PBEsol at r2SCAN's lattice gives the Ga-N pair (Ga_Al–N_i) in AlN (aluminum nitride) (charge +3, C1 symmetry) (remark: the structure may be metastable in r2SCAN) a bond length N-N (at the defect) of 1.141 Å.